Within DFT-r2SCAN, an Os$_{2}$B$_{3}$(10$\bar{1}$1) slab [P6$_{3}$/mmc] is found to have a γ$_{surf}$ of 2.98 J/m².